[r²SCAN] Sr2MgPd4Sb3 (P-4m2, #115), Bi dopant on a Sb site (5-fold site), x_Bi = 6.67%: density of states within about 0.4 eV of the Fermi energy = 0.410 states/eV per atom
[r²SCAN] CaTaGe (P4/nmm, #129): density of states within about 0.4 eV of the Fermi energy = 0.556 states/eV per atom
[HSE03] Rh7Pt5 (C2/m, #12), Fe dopant on a Rh site (next to 5 Pt and 7 Rh), 1 out of 21: density of states within about 0.4 eV of the Fermi energy = 0.714 states/eV per atom, spin polarisation of the electronic states near the Fermi level = -25.90 %, total magnetization of the cell = 39.13 μ_B, maximum atom-resolved spin moment = 3.680 μ_B
[PBEsol] Ni12P5 (P-1, #2), neutral vacant Ni site (12-fold site), 34-atom host supercell: density of states within about 0.4 eV of the Fermi energy = 0.548 states/eV per atom
[HSE06] TiTa2Nb5 (I4/mmm), neutral Nb-on-Ti antisite, 32-atom cell: density of states within about 0.4 eV of the Fermi energy = 1.233 states/eV per atom
[BLYP] Rh4LiSn7 (C2/m), close pair: density of states within about 0.4 eV of the Fermi energy = 0.458 states/eV per atom
[PBEsol] PuPd2 (Fd-3m, #227): density of states within about 0.4 eV of the Fermi energy = 2.290 states/eV per atom, spin polarisation of the electronic states near the Fermi level = 78.68 %, maximum atom-resolved spin moment = 5.042 μ_B
[HSE06] YAu2Ga2 (I4/mmm), neutral Au interstitial, 25-atom cell: density of states within about 0.4 eV of the Fermi energy = 0.329 states/eV per atom
[SOGGA] La5Sn3O (Fmmm, #69), S dopant on an O site, 1 out of 4: density of states within about 0.4 eV of the Fermi energy = 0.860 states/eV per atom
[HISS] Zr6Bi2As (P31m, #157), Sb dopant on a Bi site, 1 out of 6: density of states within about 0.4 eV of the Fermi energy = 0.559 states/eV per atom
[HSE06] SrPtGa3 (I4mm), Au substituting for Pt, 1 in 5: density of states within about 0.4 eV of the Fermi energy = 0.359 states/eV per atom
[LDA] CuTi2Sb3 (P-4m2, #115), Sn dopant on a Sb site (5-fold site), 1 out of 12: density of states within about 0.4 eV of the Fermi energy = 0.765 states/eV per atom
[r2SCAN+rVV10] YRu4P2 (P42/mnm), Fe substituting for Ru, 1 in 16: density of states within about 0.4 eV of the Fermi energy = 0.694 states/eV per atom, spin polarisation of the electronic states near the Fermi level = 0.31 %, total magnetization of the cell = 3.67 μ_B, maximum atom-resolved spin moment = 2.847 μ_B
[GAM] Ta2WRu9 (P4/mmm, #123), neutral Ta-on-W antisite defect, 48-atom host supercell: density of states within about 0.4 eV of the Fermi energy = 1.114 states/eV per atom
[HSEsol] CaCu6Sb4 (P3, #143): density of states within about 0.4 eV of the Fermi energy = 0.306 states/eV per atom
[HISS] nickel trialuminide (Pnma, #62), Fe dopant on an Al site (3-fold site), 1 out of 24: density of states within about 0.4 eV of the Fermi energy = 0.234 states/eV per atom, spin polarisation of the electronic states near the Fermi level = 0.29 %, total magnetization of the cell = 2.828 μ_B, maximum atom-resolved spin moment = 2.958 μ_B
[optB88-vdW] V5S4 (I4/m, #87): density of states within about 0.4 eV of the Fermi energy = 0.669 states/eV per atom
[HSE12] Y2Ir3GaSi4 (C222, #21), Pb dopant on a Si site (site 3 of 3), 1 out of 12: density of states within about 0.4 eV of the Fermi energy = 0.328 states/eV per atom
[r2SCAN+SOC] TiMoCN (P3, #143), neutral vacant C site, 36-atom host supercell: density of states within about 0.4 eV of the Fermi energy = 0.377 states/eV per atom
[PBEsol] Ti2Sn (P63/mmc, #194), Hf dopant on a Ti site (14-fold site), 1 out of 24: density of states within about 0.4 eV of the Fermi energy = 0.892 states/eV per atom
[HSE06] Bi4As3 (R-3m, #166), Sb dopant on a Bi site (3-fold site), 1 out of 16 (remark: doubtful: the cells may differ in a second way, such as a distortion that only some of them made, so their differences needn't come from the stated change): density of states within about 0.4 eV of the Fermi energy = 0.334 states/eV per atom
[LDA] TaSn2 (P3212, #153), Ge dopant on a Sn site, 1 out of 18: density of states within about 0.4 eV of the Fermi energy = 0.415 states/eV per atom
[r2SCAN+SOC] Cu2HgSnSe2Te2 (C2, #5), In dopant on a Sn site, x_In = 25%: density of states within about 0.4 eV of the Fermi energy = 0.289 states/eV per atom
[SCAN+rVV10] Sr2Pd5Au5 (Pmmm, #47), Ba dopant on a Sr site (next to 6 Au and 12 Pd), 1 out of 4: density of states within about 0.4 eV of the Fermi energy = 0.465 states/eV per atom